We ran r²SCAN on cubic Hf<sub>2</sub>TcCo [No. 225] and found that its lowest E<sub>f</sub> (antisite pair) is 0.20 eV.
We ran r²SCAN on hexagonal LaRh<sub>6</sub>AlGe<sub>3</sub> [No. 187] (elements: metals) and found that its lowest E<sub>f</sub> (antisite pair) is 0.26 eV.
When hexagonal YMgGe [No. 189] is calculated with r²SCAN, the lowest E<sub>f</sub> (antisite pair) is 1.39 eV.
We ran r²SCAN on cubic PtAs<sub>2</sub> [No. 205] (elements: metals) and found that its lowest E<sub>f</sub> (antisite pair) is 4.41 eV.